Formula	System	Method	Remark	Result
Mg substituting for Ti at the 180° domain wall on (100) in tetragonal PbTiO₃	with a and b clamped to SrTiO3, charge -2, defect at (0.5, 0.5, 0.5) of the non-polar parent's cell, one defect per 65 Å² of wall	LDA on r2SCAN+rVV10 geometries	not checked against measurements; uncorrected for its images' field, which can attract the wall	E_bind (defect–wall, positive when attractive) 0.194 eV; abs(E_domain 1 − E_domain 2) of the defect 0.003 eV
the Σ33 (118)[1-10] symmetric tilt grain boundary in bcc Nb	-	r2SCAN	this method missed its lab check	grain boundary energy (γgb) 0.962 J/m^2; area-normalized excess volume 0.08 Å
clean Ru(0001)	inhibitor layer of CF3C2H4SH (bound by CF3C2H4SH → C3H4SF3* + ½ H2), 1.57 nm² cell	rev-vdW-DF2//r2SCAN+rVV10	r2SCAN+rVV10 missed its lab check on layers' densities and losses	θ_sat, until sites run out or further molecules gain over 2.0 eV less than the first 5.7 molecules per nm²
single gas-phase pair of neutral Zr and Tc atoms	lowest electronic state found, head-on collision, by centre-of-mass energy	scalar-relativistic PBE0	not checked against measurements	distance of closest approach at 1 eV 1.609 Å; distance of closest approach at 3 eV 1.564 Å; distance of closest approach at 10 eV 1.467 Å; distance of closest approach at 30 eV 1.320 Å; distance of closest approach at 100 eV 1.109 Å; distance of closest approach at 300 eV 0.901 Å
clean Rh(111)	Si atom (in Cl2Si; bonded to 2 Cl, and to 3 Rh of the surface) of reacted SiH2Cl2 (split into Cl2Si (on Rh) and 2 × H (on Rh)), coverage 1.01 per nm²	r2SCAN on r2SCAN+rVV10 geometries	other products may be lower	Bader charge on Si in the ground state 2.01 e; Bader charge on Si in the core-hole state, including the charge of the hole 1.00 e; adsorbate Bader electron gain in the core-hole state (overstates charge transfer) 1.59
a-InGaZnO₄	O atom (bonded to 1 Ga and 2 Zn; 3.19 Å from the defect) at interstitial H (charge +1; as a hydroxyl; nearest metals In at 2.6 Å, Ga at 2.7 Å, Zn at 2.7 Å, Zn at 2.8 Å and Ga at 3.0 Å)	r2SCAN	not checked against measurements; a learned potential made the glass; without the cell's charged background, about 0.2 eV higher per unit of positive charge; with the core hole its sign may differ	initial-state O 1s core-level binding energy shift relative to the O average in the defect-free film -0.05 eV; initial-state ΔBE(O 1s) vs. the same atom without the defect -0.02 eV
post-reaction complex for the gas-phase ligand metathesis In(CH₃)₃ + AlH₃ → InH(CH₃)₂ + AlH₂(CH₃)	singlet	ωB97X-D3(BJ)	-	Al-C bond distance (bond that forms during the reaction) 1.95 Å; Mayer bond order of the Al–C bond formed in the reaction 1.09
C on B's site beside C on N's site in free-standing monolayer h-BN	-	r2SCAN+rVV10	the electrons may not be bound; the conduction band edge is a weakly bound state; such values missed their lab check	(0/−1) defect level below the bottom of the conduction band -0.17 eV